Computed values

ordered RhAl0.625Ga0.375 [P1, no. 1] | LDA (remark: doubtful: it includes the strain energy of another functional's geometry) | energy of mixing from RhAl and RhGa in the P213 structure -0.102 meV/atom